Tl2MoO4 in C2 / DD-r²SCANH with spin-orbit coupling / calculated bandgap energy 4.78 eV